First-principles data

Task: estimate the r²SCAN result for P₄Ti [C2/m, no. 12].
Answer: density of states within about 0.2 eV of the Fermi energy 0.481 states/eV per atom, directionally averaged bare plasma frequency 3.646 eV and orientationally averaged ρλ figure of merit 17.95 10⁻¹⁶ Ω m²

Q: What does PBEsol give for AgSnSr [Imm2, no. 44]?
A: The density of states within about 0.2 eV of the Fermi energy is 0.404 states/eV per atom, the Hill-averaged shear modulus GH is 29.58 GPa, the modulus of elasticity (Hill average) is 74.10 GPa, the directionally averaged bare plasma frequency is 3.016 eV, the orientationally averaged ρλ figure of merit is 28.23 10⁻¹⁶ Ω m² and the νH is 0.253.

Q: What does LDA give for CaF₆W [Fm-3m, no. 225] (remark: doubtful: the average over energy may be far from the value at the Fermi level itself, and can even change the other way)?
A: The density of states within about 0.2 eV of the Fermi energy is 1.730 states/eV per atom.

Task: estimate the HSE06 result for AuTa₄ [Fmmm, no. 69] (ε_biax = -1% in the (010) plane).
Answer: density of states within about 0.2 eV of the Fermi energy 0.684 states/eV per atom, strain energy 3.640 meV/atom and avg. in-plane stress (+ = tension) -3.347 GPa

Task: estimate the OFR2 result for Hf2PdAg [P4/mmm] (remark: doubtful).
Answer: density of states within about 0.2 eV of the Fermi energy 1.018 states/eV per atom and ⟨vF⟩ 3.436 10⁵ m/s

Q: What does r²SCAN give for AgIn₂Sn₂ [P-3m1, no. 164]?
A: The density of states within about 0.2 eV of the Fermi energy is 0.344 states/eV per atom, the directionally averaged bare plasma frequency is 6.625 eV, the in-plane Drude plasma frequency is 6.340 eV, the intraband plasma energy for polarisation parallel to the c axis is 7.159 eV, the orientationally averaged ρλ figure of merit is 13.52 10⁻¹⁶ Ω m² and the in-plane ρλ product is 15.15 10⁻¹⁶ Ω m².

Task: estimate the r²SCAN result for RhPt2Sn [P4/mmm] (+1.2% uniaxial strain along [110]).
Answer: density of states within about 0.2 eV of the Fermi energy 0.626 states/eV per atom, ⟨vF⟩ 3.018 10⁵ m/s, strain energy 1.919 meV/atom and uniaxial stress (tension positive) 2.992 GPa

Q: What does optPBE-vdW give for 3R-niobium(IV) selenide [R3m, no. 160]?
A: The density of states within about 0.2 eV of the Fermi energy is 0.986 states/eV per atom and the ⟨vF⟩ is 2.167 10⁵ m/s.